First-principles data

formula; symmetry; system; method; result
MgNb₂O₂F₈; C2/m, No. 12; -; rVV10; bulk modulus 24 GPa
Ti₃AuAl₂; P4/mmm, No. 123; in the Ti₃CuAl₂ lattice; PBEsol; ρλ figure of merit for c-axis transport 18.18 10⁻¹⁶ Ω m²
CaAuP; P6₃/mmc, No. 194; -; PBEsol; bulk modulus 78 GPa
rock-salt NaCl; -; +0.8% biaxial strain parallel to (110); PET-OMAD-S (machine-learned potential); "strain energy 0.430 meV atom⁻¹; mean in-plane stress σ∥ (positive = tensile) 0.387 GPa"